Simulation summary

[r2SCAN] orthorhombic Ca5 Ni2 O8 (space group Immm): magnetic moment = 0.00 μB/atom
[r2SCAN fit to orders, Monte Carlo] NaMn2AsSe (space group I4mm), transition: Néel: Néel temperature by the fit to orders = 664 K
[HSE06] tetragonal Lu2 O5 Se2 Ti2 (space group I4/mmm): formation energy = -2.95 eV/atom
[r2SCAN] hexagonal Eu1 S5 Zr4 (space group P-6m2): shear modulus = 71 GPa, Young's modulus = 178 GPa